Calculated properties

Within HSE06, MoPd8 in I4/mmm (-1.5% biaxial strain in the (001) plane) is found to have a ΔE vs. the undeformed cell of 4.862 meV atom⁻¹ and an average of the two in-plane principal stresses (tension taken as positive) of -3.687 GPa.
tetragonal Pb3CdSe4 in #123 (under biaxial strain of +1% in the (100) plane) was studied in MACE-MPA-0 (machine-learned potential), where its ΔE vs. the undeformed cell equals 1.390 meV atom⁻¹ and its average of the two in-plane principal stresses (tension taken as positive) equals 0.772 GPa.